Task: estimate the r²SCAN result for CaLaN4 (P4/mmm).
Answer: site magnetic moment (max.) 0.19 Bohr magnetons, Js 0.00 T, absolute spin polarisation at the Fermi level 0.00 % and energy change from FM to the most stable non-FM ordering -8 meV per magnetic atom

Task: estimate the HSEsol result for Cs₂HgSe₂ (I4/mmm).
Answer: net spin moment 0.0 Bohr magnetons per atom

Q: What does an independent-particle absorption spectrum (r²SCAN+rVV10, shifted to HSE06's gap) give for Cu₂ZnIn₂S₅ (Cm)?
A: The calculated absorption onset relative to the band gap is 0.09 eV, the refractive-index anisotropy at 589 nm is 0.181 and the refractive index at 589 nm is 2.77.

When Ba(IO3)2 (C2/c) is measured, the density is 5.23 g/cm³ (293 K).
Q: What does r²SCANh give for Ba(IO3)2 (C2/c)?
A: The calculated direct gap Eg^dir is 5.04 eV, the calculated Eg (with SOC) is 4.92 eV, the density is 4.84 g/cm³ and the signed distance to the hull of all other phases (positive above) is -143 meV/atom.

Task: estimate the vdW-DF3-opt2 result for InAsS₄ (P2/m).
Answer: net spin moment 0.0 Bohr magnetons per atom

Task: estimate the r²SCAN+rVV10 result for the (011) face of S (Pnnm).
Answer: surface energy 0.1 J/m2

Task: estimate the a fit to the RPA's screening (on r²SCAN's bands) result for LiSiB (P6₃mc).
Answer: inverse screening radius 1.33 Å⁻¹

Task: estimate the r²SCAN result for LaMoN3 (C2/c).
Answer: average volume per atom 16 Å^3/atom

Q: What does r²SCAN give for Ca₃Pt₄Zn₇ (C2/m)?
A: The width of the photon-energy range with indefinite permittivity is 0.00 eV, the metric chroma (C*) is 10, the L* is 85, the CIE a* is 1, the b* component in CIE L*a*b* color space is 10 and the minimum plasma energy over polarizations is 3.25 eV.

Q: What does r²SCAN+rVV10 give for Mg₂Al₂Te₅ (P-3m1)?
A: The ΔHf is -0.7 eV atom⁻¹.

Q: What does r²SCAN give for Ni₅SiB (P4/mmm)?
A: The average volume per atom is 10 Å^3/atom.

Q: What does r²SCAN give for ZrNb₂C₃ (Immm)?
A: The relative spread of the superconducting gap Δk across the Fermi surface in r2SCAN is 31 %, the coherence length ξ of the defect-free superconductor is 62 nm, the clean-limit London penetration depth (r2SCAN) is 43 nm, the twice the first moment of the Eliashberg function α²F(ω) in r2SCAN is 1253 meV² and the ω_log (r2SCAN) is 28.1 meV.

Q: What does HSE06, of the electrons alone, at long wavelengths give for AlTa₂O₆ (P4₂/mnm)?
A: The linear birefringence is 0.794 and the refractive index n is 2.416.

Task: estimate the r²SCAN+rVV10 result for the (01-12) face of Zr₃N₂ (R-3c).
Answer: work function φ 3.0 eV

Task: estimate the r²SCAN+rVV10 result for the (001) face of CaSc₂Te₄ (P2/m).
Answer: surface energy 0.6 J/m2

Q: What does r²SCAN give for the (001) face of Ti₂NbSb (P4/mmm)?
A: The work function φ is 5.0 eV.

Task: estimate the derived from perturbation theory for the dielectric response (r²SCAN) result for ScSbTe₃ (Pnma).
Answer: highest principal index of refraction 3.79 and mean Born dynamical charge on Sb 3.48 e

Task: estimate the r²SCAN result for CuIn₂AsTe₂ (I-4m2).
Answer: ΔHf -0.4 eV atom⁻¹

Task: estimate the r²SCAN result for La₄Cu₂O (I4/mmm).
Answer: ratio of the two largest principal plasma energies (smaller/larger) 1, total solar absorptance of a smooth, flat surface 44 %, visible light transmission (VLT) at 10 nm film thickness 29 %, Q_LSP (−ε′/ε″) at 633 nm 0.18, R(633 nm) 56 % and absolute reflectance anisotropy between polarizations at 633 nm 7 points

Q: What does r²SCAN give for the (11-22) face of Zr₂Co₃Ga (P6₃/mmc)?
A: The work function φ is 4.1 eV.

Q: What does r²SCAN give for the (210) face of BaNbS₃ (Pm-3m)?
A: The surface energy is 0.6 J/m2.

Q: What does Meep, on r²SCAN+rVV10 give for RhAuBi₄ (P4/mmm)?
A: The WGP extinction ratio at 248 nm is 23.2 dB and the TM transmittance of the wire-grid polarizer at 248 nm is 47 %.

Q: What does HSE give for Y6RuO12 (R-3)?
A: The calculated direct gap Eg^dir is 1.08 eV.

Q: What does r²SCAN+U give for CaAgVO₄ (Pnma) (remark: without LO-TO splitting)?
A: The highest-frequency Γ mode without LO–TO splitting is 889 1/cm.